DFT results

Within HSE06 on r2SCAN geometries, an H atom (neighbours In at 1.79 Å (which has 5 O), Ga at 1.97 Å (4 O), Zn at 2.00 Å (4 O); nearest O at 2.16 and 2.42 Å) at interstitial H (charge -1; as H on metal; nearest metals In at 1.8 Å, Ga at 2.0 Å, Zn at 2.0 Å, Ga at 2.8 Å and Ga at 3.1 Å) in amorphous InGaZnO_x (In/Ga/Zn molar ratio 3/2/1) (remark: such values missed their lab check, which had only other elements; a learned potential made the glass; usually not the lowest form at this charge) is found to have a quadrupole coupling C_Q of ²H of 0.053 MHz and a field-gradient asymmetry η of 0.60.
The F–vacancy complex (FO–VGa) in β-gallium sesquioxide (space group No. 12) (Ga site with 4 O neighbours at a mean 1.84 Å and O site with 3 Ga neighbours at a mean 1.91 Å, magnetic moment 1 μ_B at q = -1 and 0 μ_B at q = -2, metastable configuration at q = -1) was studied in HISS (remark: the host also self-traps holes; such values missed their lab check), where its emission width at 0 K (hole capture at charge -2) equals 0.58 eV.
Within HSE06 on r2SCAN geometries, an O atom (bonded to 1 Ga and 3 Zn; 3.48 Å from the defect) at an O vacancy (charge 0; the missing O was bonded to 2 In and 1 Zn; nearest metals Zn at 1.3 Å, In at 2.1 Å, In at 2.2 Å, Ga at 2.9 Å and Ga at 3.0 Å) in amorphous InGaZnO_x (In/Ga/Zn molar ratio 2/1/3) (remark: such values missed their lab check; a learned potential made the glass) is found to have a quadrupole coupling C_Q of ¹⁷O of -2.94 MHz.
An ordered monolayer of the amine C8H19N (R-NH2 → RNH2*, R = octyl) on bare GaN(10-10) (2.43 molecules per nm², 2 per cell) was studied in optB88-vdW on rev-vdW-DF2 geometries (remark: not checked against measurements; protons moved, so the layer isn't quite the equation's product), where its reaction energy per molecule (from the uncoated surface and the gas, negative if favourable) equals -2.73 eV.
A surface Pd atom (bonded to 9 Pd, and to Si and Cl of the adsorbate; 0.2 Å above the adsorbate-free surface's top heavy atom) beside reacted Si2Cl6 (split into Cl3Si (on Pd), 2 × Cl (on Pd) and ClSi (on Pd)) on bare Pd(111) slab (surface coverage 0.95 nm⁻²) was studied in r2SCAN+rVV10 (remark: other products may be lower), where its shortest bond length Pd-Pd equals 2.79 Å, its longest bond length Pd-Pd equals 2.88 Å, its bond length Pd-Si (to the adsorbate) equals 2.27 Å and its bond length Pd-Cl (to the adsorbate) equals 2.53 Å.
As on Ga's site next to Mg on Ga's site in zinc-blende GaAs (space group F-43m) (charge -1, atom: Mg with 4 As at 2.53 to 2.55 Å, part of the defect) was studied in r2SCAN, where its Bader charge of Mg (ground state) equals 1.53 e.
One impact of a neutral 25 eV Ar atom on initially bare TiN(100), after adding 8.4 Cl per nm² (normal incidence aimed 1.36 Å from Cl and 1.01 Å from N, these being 2.2 Å above and 0.3 Å below the top respectively, slab at 0 K, at F_max on the projectile) was studied in r2SCAN molecular dynamics (remark: one trajectory, not a mean), where its force on the projectile equals 20.3 eV/Å, its distance from the projectile to the nearest Ti atom equals 1.79 Å, its depth of the projectile (below the host's highest atom, negative above it) equals -1.00 Å and its kinetic energy of the projectile equals 3.89 eV.
Within r2SCAN, Cu incorporated on the Si sublattice (CuSi) in nickel disilicide (NiSi₂) (space group No. 225) (remark: not checked against measurements) is found to have a solution energy (against bulk Cu and bulk Si) of -0.69 eV.
Within r2SCAN+rVV10, S on Sb's site in free-standing monolayer antimonene (buckled honeycomb) (remark: not checked against measurements) is found to have a formation energy when neutral (from α-S and solid Sb) of 0.35 eV and a formation energy when neutral (with Sb from the monolayer itself and the rest from the elements) of 0.54 eV.
The recoil ejection of F from the surface of fluorinated monoclinic HfO2(-111), with 18.3 F per nm² (kick along the outward normal to the F atom, which has 1 F-Hf bond to the surface and is outermost, 1.31 nm² cell at 0 K, one trajectory after a recoil of 7.656 eV) was studied in r2SCAN molecular dynamics, where its force pulling the F back (at 6.35 fs) equals 4.03 eV/Å, its force pulling the F back (at 13.81 fs) equals 3.10 eV/Å, its force pulling the F back (at 21.24 fs) equals 2.25 eV/Å, its force pulling the F back (at 31.92 fs) equals 1.32 eV/Å, its force pulling the F back (at 44.6 fs) equals 0.75 eV/Å and its force pulling the F back (at 58.98 fs) equals 0.40 eV/Å.
Within r2SCAN, substitutional Co on Si sites at the (114)[11̄0] symmetric tilt grain boundary of C11b-WSi₂ (solute at the Si site with the most free volume, 1 atom per 0.82 nm²) (remark: not checked against measurements; may not be fully relaxed) is found to have a segregation energy from a substitutional site in bulk WSi2 (negative if bound) of -0.90 eV.
Within HSE06, vacant O site in amorphous In–Si oxide (In:Si = 14:1) (19-site average, 4 In around the O site, Fermi level at the CBM, chemical potential from ½O₂) (remark: a learned potential made the glass; not checked against measurements) is found to have a formation energy (charge +2) of 1.85 eV.